First-principles data

At the SCAN level, RuPt intermetallic [P6̄m2] (at 8 GPa) shows a mean density of states in a window of roughly ±0.2 eV centred on EF of 1.272 states/eV per atom and an average electron speed at the Fermi level of 3.848 10⁵ m/s. According to PET-OMAD-S+D3(BJ) (machine-learned potential), 2H-SSeW [P6₃mc] has an average volume per atom of 18 Å³ per atom.